First-principles data

formula  case  functional  remark  cross section at the 1st of 4 maxima in the O K-edge NEXAFS spectrum [Mb]  O K-edge XAS peak cross-section (peak 2 of 4) [Mb]  O K-edge absorption cross section at the 3rd of 4 peaks [Mb]  oxygen K-edge X-ray absorption cross section at peak 4 of 4 [Mb]
a-InZnO (In:Zn = 5:1)  O atom (neighbours Zn at 2.08 Å (which has 4 O), In at 2.09 Å (5 O), In at 2.17 Å (5 O), In at 2.37 Å (6 O)), defect-free, melt-quenched sample 1, broadened by 1 eV, energy scale aligned to the experimental peak of ZnO  r²SCAN with half a core hole  not checked against measurements; a learned potential made the glass  1.21  1.03  0.82  0.42